- anti-Ruddlesden-Popper Sr4P2O: r2SCAN+rVV10 net magnetization 0.0 Bohr magnetons per atom